Simulation summary

We ran DFT (r2SCAN) on ZrOs2 [Fd-3m] (no spin) and found that its heat of formation is -0.37 eV per atom. We ran hybrid DFT (HSE06) on LaCuTe2 [Pnma] and found that its calculated electronic band gap is 1.49 eV. When Ba3PN [P63/mmc] is calculated with r²SCAN+rVV10, the magnetic moment per atom is 0.00 μ_B/atom. When diamond NV⁻ (side Ge, strain ε = (+2, +2, +2)%) is calculated with ΔSCF r²SCAN with Berry-phase dipoles, the Stark-shift dipole moment in the z direction is 1.51 D. We ran DFT (PBEsol) on LaNaS2 [P2/m, #10] and found that its mean atomic volume is 24.7 Å^3/atom. We ran r²SCAN+rVV10 on AcBIr3 [Pm-3m, #221] and found that its mean atomic volume is 16.3 Å^3/atom. When GeO6PbTi [P312, #149] is calculated with r²SCAN+rVV10, the magnetic moment per atom is 0.00 μ_B/atom. When the zinc ZIF whose ligands have F, N and N at positions 2, 4 and 5, respectively is calculated with r²SCAN-D4, the bulk modulus B is 11.1 GPa and the density ρ is 0.954 g/cm3.